First-principles data

Crystal & Space group & Method & Remark & Ratio of bulk to shear moduli (K/G) & Longitudinal wave velocity [km/s] & Speed of sound (transverse waves) [km/s] & Mean sound speed [km/s] & Debye characteristic temperature [K] & Minimum lattice thermal conductivity [W/(m·K)] \\
\hline
Cr3PdN & P-4m2 & r2SCAN & metallic, and in good metals electrons carry most of the heat & 1.84 & 5.91 & 3.32 & 3.69 & 473 & 1.3 \\